{"formula": "Br2ClHRb4", "sg": "P2/m, No. 10", "xc": "PBEsol", "static relative permittivity": 6.8}